Within r²SCAN+U+V (U and V by linear response), CrMnAs [R-3m] (element: Mn) is found to have a highest r2SCAN+U+V on-site magnetic moment of 4.44 Bohr magnetons.

monoclinic CaVF$_5$ [C2/c] (element: V) was studied in r²SCAN+U+V (U and V by linear response), where its highest r2SCAN+U+V on-site magnetic moment equals 1.51 Bohr magnetons.

cubic Rb$_2$MnPdF$_6$ [Fm$\bar{3}$m] (element: Pd) was studied in r²SCAN+U+V (U and V by linear response), where its highest r2SCAN+U+V on-site magnetic moment equals 4.21 Bohr magnetons.

Cu2Ni2MnF10 [P21/c] (element: Cu) was studied in r²SCAN+U+V (U and V by linear response), where its highest r2SCAN+U+V on-site magnetic moment equals 4.19 Bohr magnetons.